monoclinic LuSbO4 [#14]
functional: DFT-r2SCAN
calculated electronic band gap: 3.13 eV

triclinic TlCs3TeS [#2]
functional: DFT-HSE06
calculated electronic band gap: 2.25 eV

hexagonal intermetallic KAu3Zn2 [#191]
functional: DFT-r2SCAN
calculated electronic band gap: 0.00 eV

tetragonal NaScCoH5 (sodium scandium cobalt hydride) [#129]
functional: DFT-r2SCAN
calculated electronic band gap: 0.48 eV

orthorhombic CaYbHf2O6 (calcium ytterbium hafnium oxide) [#31]
functional: r2SCANh
calculated electronic band gap: 1.59 eV

tetragonal CaAl2ThO6 (calcium aluminum thorium oxide) [#121]
functional: DFT-r2SCAN
calculated electronic band gap: 4.78 eV

YZn3N3 [R3m]
functional: DFT-HSE06
calculated electronic band gap: 1.80 eV

Mn4Fe2AlSi [P-4m2]
functional: r2SCAN+rVV10
calculated electronic band gap: 0.00 eV